hydroxylated (-111) surface of monoclinic ZrO2 with 4.5 bridging OH groups per nm², surface Zr atom (bonded to 6 O, and to S of the adsorbate; 1.6 Å below the adsorbate-free surface's top heavy atom) beside intact adsorbed PhSH, adsorption density 0.75 nm⁻² | r2SCAN ΔSCF on r2SCAN+rVV10 geometries (remark: its lab check passed, but had no case like this; its calibration, in a metal, may not carry over; at best metastable, as a reacted form is lower; less sure for a transition metal in a compound) | core-level Zr 3d5/2 binding energy (from the vacuum level of the adsorbate-free surface, calibrated to one measured line): 185.80 eV